First-principles data

Within r²SCAN+rVV10, InGaAsSb (#160) (uniaxially strained by +1.5% along [11-20]) is found to have an energy relative to the unstrained cell of 1.573 meV/atom and a uniaxial stress, positive in tension of 1.200 GPa.